## AgFeI4 in C2
optB88-vdW results
computed band gap: 0.58 eV

## triclinic CaGe2O5
LC-ωPBE results
computed band gap: 10.34 eV

## KRhSe2 in R-3m
hybrid DFT (HSE06) results
computed band gap: 1.82 eV

## Ti4AuAl3 in P4/mmm
hybrid DFT (HSE06) results
computed band gap: 0.00 eV

## HfZr2PtTe8 in P2/m
SCAN results
computed band gap: 0.00 eV

## W5Al2C3 in R-3m, biaxial ε∥ = -4.5%, (11-20) plane
DFT-PBEsol results
computed band gap: 0.00 eV

## L10 AuCu in P4/mmm, -0.8% uniaxial strain along [110]
hybrid DFT (HSE06) results
computed band gap: 0.00 eV

## Mn2AlPt in P4/mmm
HISS results
remark: not the ground state
computed band gap: 0.00 eV

## Mg2Zn3Se3Te2 in R3m
hybrid DFT (HSE06) results
computed band gap: 1.44 eV

## Hf3Pb in Cmcm, at the lattice parameters of Hf3Sn
BEEF-vdW results
computed band gap: 0.00 eV

## In2Ga2BAs5 in Cm, +1% uniaxial strain along [100]
DFT-PBEsol results
remark: doubtful: the gap is so narrow that the bands may be crossed or inverted
computed band gap: 0.03 eV

## C14H6Br2O2 in P-1, P = 4 GPa
r²SCANh results
computed band gap: 1.73 eV